trigonal CdGa4ON4 in #156, no spin
functional: r2SCAN
density: 6.44 g cm⁻³
cohesive energy Ec: 4.17 eV/atom

orthorhombic CdAl2SiN4 in #36
functional: r2SCAN+rVV10
density: 4.69 g cm⁻³
E_hull (compound itself excluded from the hull): 102 meV per atom
cohesive energy Ec: 5.24 eV/atom